Simulation summary

rev-vdW-DF2 gives AlH3(N(CH3)3) adsorbed on Mo(110) precovered with 2.3 acac per nm² (1.75 nm² cell, acac: acetylacetonate) (remark: it may split as it lands; the layer has a lower arrangement that the search missed) a nearest surface Mo distance from adsorbate Al of 2.59 angstrom, a nearest surface Mo distance from adsorbate H of 1.83 angstrom, a r(Al–N) within the adsorbate of 2.05 angstrom, a r(C–N) within the adsorbate of 1.49 angstrom and a longest intra-adsorbate Al-H bond length of 1.81 angstrom.